Simulation summary

LAK on r²SCAN geometries predicts that a Zn atom (bonded to 4 O; 2.41 Å from the defect) at an O vacancy holding two H (charge +2; as one H on metal and a hydroxyl; the missing O was bonded to 3 Ga; nearest metals Ga at 1.6 Å, Ga at 2.1 Å, Ga at 2.7 Å, Ga at 2.9 Å and In at 3.4 Å) in amorphous InGaZnO$_4$ cooled from the melt at 3 K/ps (remark: such values missed their lab check; a learned potential made the glass; includes a lasting rearrangement of the glass) has a zinc-67 quadrupolar coupling C_Q of 20.8 MHz.